First-principles data

MACE-MPA-0 (machine-learned potential) gives MnFe8Pt3Pd4 (space group P4mm) (on the lattice of MnFe8Co3Pd4) a bulk elastic modulus of 228 GPa.

r2SCAN+D3(BJ) gives Ag2IrBr6 (space group R-3, rhombohedral) a bulk elastic modulus of 23 GPa.

vdW-DF2 gives ZnTiF6 (space group Fm-3m, cubic) a bulk elastic modulus of 82 GPa.

SevenNet-0 (machine-learned potential) gives Co5Ni3Ru2 (space group Amm2) a bulk elastic modulus of 191 GPa.

MACE-MPA-0 (machine-learned potential) predicts that MnFePt4Ga2 (space group P4/mmm, tetragonal) has a bulk elastic modulus of 184 GPa.

SevenNet-l3i5 (machine-learned potential) gives CrZn12 (space group Im-3) (remark: not the ground state) a bulk elastic modulus of 66 GPa.

r²SCAN gives LuInSe2 (space group R-3m, rhombohedral) a bulk elastic modulus of 42 GPa.

SevenNet-l3i5 (machine-learned potential) predicts that CdFe2O4 (space group Imma) (on the lattice of MgFe2O4) has a bulk elastic modulus of 206 GPa.

SevenNet-0 (machine-learned potential) gives Co3PtCu (space group R3m) a bulk elastic modulus of 201 GPa.

GGA-PBEsol gives Zn2LaBiO6 (space group R-3, rhombohedral) a bulk elastic modulus of 130 GPa.

MACE-MPA-0 (machine-learned potential) predicts that MoPt3 (space group Pmmn, orthorhombic) has a bulk elastic modulus of 279 GPa.

PET-MAD-S 1.6 (machine-learned potential) gives Hf3Zr2TiCu6 (space group Cmm2, orthorhombic) a bulk elastic modulus of 115 GPa.

GFN1-xTB (tight binding) predicts that B4NP2As (space group P3m1, trigonal) has a bulk elastic modulus of 187 GPa.

r2SCAN+rVV10 predicts that ordered Hf0.5Zr0.5SSe (space group Cm, monoclinic) has a bulk elastic modulus of 36 GPa.

r²SCAN predicts that Cs2AuBi (space group Cmcm) has a bulk elastic modulus of 13 GPa.

PET-OMat-S (machine-learned potential) gives InSnBi (space group I4mm) a bulk elastic modulus of 43 GPa.

GGA-PBEsol predicts that Ni5B2 (space group Cmmm, orthorhombic) has a bulk elastic modulus of 240 GPa.

SevenNet-0 (machine-learned potential) gives Al7NP3As3 (space group R3m) a bulk elastic modulus of 82 GPa.

PET-OMat-S (machine-learned potential) predicts that Co5NiSn6 (space group Cmmm, orthorhombic) has a bulk elastic modulus of 112 GPa.

HSE gives NaHSe (space group P21/m, monoclinic) a bulk elastic modulus of 18 GPa.

GGA-PBEsol predicts that Sc2PtGa (space group P4/mmm, tetragonal) (remark: doubtful: differences from other cells or methods may come from unequal k-meshes, smearings or other settings) has a bulk elastic modulus of 112 GPa.

PET-OMat-S (machine-learned potential) gives CoPt3Fe12 (space group P4/mmm) a bulk elastic modulus of 166 GPa.

GGA-PBEsol gives AlB2P2Sb (space group P3m1, trigonal) a bulk elastic modulus of 107 GPa.

PET-MAD-S 1.6 (machine-learned potential) predicts that CaSr3Pd (space group I4mm) has a bulk elastic modulus of 16 GPa.